Simulation summary

1. Ir(CH3C(O)CHC(CH2)O) adsorbed on Si-terminated IrSi(011) (axes b < a < c): rev-vdW-DF2 smallest bond length between Ir of the adsorbate and Si of the surface 2.27 angstrom, shortest iridium-iridium bond from adsorbate to surface 2.64 angstrom, smallest bond length between C of the adsorbate and Si of the surface 2.00 angstrom, largest C-C bond length inside the adsorbate 1.50 angstrom, maximum Ir-O bond length within the adsorbate 2.17 angstrom, maximum C-O bond length within the adsorbate 1.27 angstrom